{"formula": "Zr₂PbSrO₆", "sg": "Pmm2", "xc": "PBEsol", "effective mass of electrons [m₀]": 0.64}
{"formula": "ordered PbZr₀.₅Ti₀.₅O₃", "sg": "Imm2", "case": "+2.25% [001]/[010] shear strain", "xc": "PBE", "effective mass of electrons [m₀]": 0.98}